First-principles data

With rev-vdW-DF2, we obtain for tetradymite-type Bi$_{2}$Se$_{2}$Te (+3.6% uniaxial strain parallel to [0001]) a conduction-band effective mass of 0.12 m0. With GGA-PBEsol, we obtain for Pb$_{3}$Sn$_{2}$SSe$_{4}$ in R3m (biaxial ε$_{∥}$ = -1.5%, (0001) plane) a strain-induced change in total energy of 3.019 meV per atom and a mean in-plane stress σ$_{∥}$ (positive = tensile) of -1.180 GPa. With GGA-PBEsol, we obtain for PuGe in Pnma a cell volume per atom of 22 Å³/atom. Calculations on Gd6Cu2ZnAg3 in I4mm with SevenNet-l3i5 (machine-learned potential) yield a cell volume per atom of 24 Å³/atom. With HSE, we obtain for Cs$_{3}$MoO$_{3}$H$_{3}$ in R3 (+2% uniaxial strain parallel to [1$\bar{1}$00]) (remark: doubtful: the cells may differ in a second way, such as a distortion that only some of them made, so their differences needn't come from the stated change) a theoretical bandgap of 4.1 eV. With GGA-PBEsol, we obtain for MnInF$_{6}$ in R$\bar{3}$m (remark: doubtful) a cell volume per atom of 12 Å³/atom. With r²SCAN, we obtain for MoFe$_{3}$ in Pm$\bar{3}$m (remark: doubtful) an electronic density of states near the Fermi level (within about 0.2 eV) of 0.634 states/eV per atom, an average Fermi velocity of 3.667 10⁵ m/s, a degree of spin polarisation around E$_{F}$ of -65.06 %, a Hill shear modulus of 66.69 GPa, a Young's modulus (Voigt–Reuss–Hill average) of 181.2 GPa and a C$_{11}$ of 246.1 GPa. With PBE0@PBE, we obtain for Hg$_{3}$Mg$_{5}$S$_{7}$Se in P3m1 (biaxial ε$_{∥}$ = +1%, (0001) plane) a theoretical minimum direct band gap of 2.189 eV. With PET-OMAD-S (machine-learned potential), we obtain for WPtNi$_{2}$Al$_{4}$ in R3m (+1.5% uniaxial strain parallel to [11$\bar{2}$0]) a strain-induced change in total energy of 0.906 meV per atom and a uniaxial tensile stress (negative in compression) of 1.496 GPa. Calculations on C8H2Cl4O4 in C2/m (at 4.5 GPa) with HSE06+D3 (remark: doubtful) yield a conduction-band effective mass of 1.95 m0. With r²SCAN, we obtain for Rb$_{2}$NbVS$_{4}$ in P$\bar{6}$m2 a cell volume per atom of 21 Å³/atom. With HSE, we obtain for Mg$_{2}$ScPd$_{3}$ in P4/mmm a theoretical bandgap of 0.0 eV.